ZnO(0001) (wurtzite, hydroxylated, 5.6 bridging OH/nm²), surface Zn atom (bonded to 3 O, and to N of the adsorbate; 1.1 Å below the adsorbate-free surface's top heavy atom) beside the adsorbed product of the step O-In(NMe2)2* + H2O → O-In(NMe2)(OH)* + HNMe2 (earlier: In(NMe2)3 monomer binds at O-H and loses NMe2 as HNMe2), θ = 0.92 nm⁻² / r²SCAN ΔSCF on r²SCAN+rVV10 geometries (remark: its lab check passed, but had no case like this; the slab has an unscreened polarization field; the slab's own field lowers the top's lines by roughly 0.2 eV against the substrate's; its calibration, in a metal, may not carry over; the product may have lower forms) / core-level Zn 2p3/2 binding energy (from the vacuum level of the adsorbate-free surface, calibrated to one measured line): 1024.31 eV